Calculated properties

PET-OMat-S (machine-learned potential) run on CuNiV [Imm2], -3% axial strain in the [001] direction finished: volume = 12 Å^3/atom
PBE+D3(BJ) run on CaMgCl₄ [P2/m] finished: conduction-band effective mass = 0.51 m_0
DFT-LDA run on Al₂Sc₂YN₅ [R3m] (remark: doubtful: the gap is so narrow that the bands may be inverted) finished: conduction-band effective mass = 0.31 m_0
DFT (PBE) run on scandium orthoaluminate (ScAlO₃) [C2/m], biaxial ε_∥ = -0.75%, (001) plane (remark: doubtful) finished: directionally averaged hole effective mass (harmonic mean) = 2.204 m_0
DFT (PBEsol) run on lutetium orthoniobate (LuNbO₄) [P2/c] finished: mean distance between the lutetium site and the 8 closest atoms = 2.308 Å
DFT (PBEsol) run on indium(III) fluoride (InF₃) [R3̄c] finished: density = 4.750 g/cm3, ⟨d_NN⟩ = 2.084 Å, mean distance between the indium site and the 6 closest atoms = 2.084 Å [observed: density 4.39 g/cm³ (hexagonal, 298 K)]
optB88-vdW run on ZrSnTe4 [P2/m] finished: volume = 34 Å^3/atom
DFT (PBEsol) run on YSeH [P6̄m2], -1.2% axial strain in the [112̄0] direction finished: E(ε) − E(0) = 1.389 meV/atom, uniaxial normal stress (compression negative) = -2.054 GPa
DFT (PBEsol) run on ScNaTe₂ [I4/mcm] (remark: without LO-TO splitting) finished: top zone-centre optical mode = 259 cm⁻¹
PBE+D3(BJ) run on hexagonal barium dichloride finished: bulk modulus = 37 GPa [observed: BaCl2 (Pnma): bulk modulus 47.2 GPa]
r2SCAN+rVV10 run on Al₂B₄N₅P [Cm] finished: formation energy = -0.8 eV per atom
r2SCAN+D3(BJ) run on TaLuS₂Se₂ [Pm] finished: formation energy = -1.5 eV per atom
GW (G0W0@PBE) run on cubic boron nitride finished: calculated E_gap = 6.0 eV [observed: band gap 6.2 eV (cubic, indirect)]
MACE-MPA-0 (machine-learned potential) run on NaCa2LaTi4O12 [P-42m], +0.8% biaxial strain in the (100) plane finished: E(ε) − E(0) = 1.584 meV/atom, ⟨σ_∥⟩ (tension positive) = 2.688 GPa
rigid-ion Morse (force field) run on ZnCa₂O₃ [Immm] finished: Hill-averaged shear modulus G_H = 65.41 GPa, E_VRH = 167.7 GPa
PBE+D3(BJ) run on Cs2CdPbBr6 [Fm-3m], -2% biaxial strain in the (001) plane finished: conduction-band effective mass = 0.26 m_0